Simulation summary

Q: What does SevenNet-0+D3(BJ) (machine-learned potential) give for Sr3NbN3 in Cmcm?
A: The volume is 19.5 Å³ per atom.

Q: What does MACE-MPA-0 (machine-learned potential) give for MgAg2MnO4 in No. 10 (remark: without LO-TO splitting)?
A: The highest-frequency Γ mode without LO–TO splitting is 544 cm⁻¹.

Task: estimate the B3LYP result for ordered HgSe0.75Te0.25 in No. 160.
Answer: calculated VBM–CBM gap 0.00 eV

Task: estimate the r²SCAN+rVV10 result for α-PbO in P4/nmm (+1% uniaxial strain along [100]) (remark: doubtful).
Answer: reciprocal of the direction-averaged inverse hole effective mass 2.175 m0

Q: What does PBEsol give for TaSiGe in No. 151 (-0.8% uniaxial strain parallel to [0001])?
A: The volume is 15.0 Å³ per atom.

When unstrained CdS (sphalerite, F-43m) is measured, the band gap is 2.42 eV (298 K).
Q: What does PBE0 give for zinc-blende CdS in F-43m (+3% uniaxial strain along [110], other dimensions held)?
A: The calculated smallest direct gap is 2.510 eV.

Task: estimate the HSE06 result for Mg6GeO8 in No. 225 (+1.6% biaxial (001) strain at constant perpendicular cell length).
Answer: calculated smallest direct gap 5.982 eV, energy relative to the unstrained structure 5.121 meV per atom and direction-averaged in-plane stress σip (positive for tension) 5.331 GPa

Task: estimate the PBEsol result for SrRuAl2 in No. 63.
Answer: K0 56 GPa

Q: What does PBEsol give for V2OH2F2 in No. 15 (+2.4% [010]/[001] shear strain)?
A: The magnetic moment per atom is 0.57 μB per atom.

Task: estimate the PBEsol result for Sn3SeTe2 in No. 164 (remark: without LO-TO splitting).
Answer: highest-frequency Γ mode without LO–TO splitting 142 cm⁻¹

Q: What does r2SCAN give for LiCa4TaNb2O12 in I4/mmm?
A: The formation energy is -3.05 eV/atom.

Q: What does r2SCAN give for Cu2MnSiSSe3 in Cm?
A: The reciprocal of the direction-averaged inverse hole effective mass is 0.407 m0, the shear modulus (VRH average) is 25.95 GPa, the Hill-averaged Young's modulus is 69.44 GPa, the largest on-site spin moment is 4.359 μ_B, the Poisson's ratio (Voigt–Reuss–Hill average) is 0.338 and the longitudinal sound velocity vl (polycrystalline) is 4.707 km s⁻¹.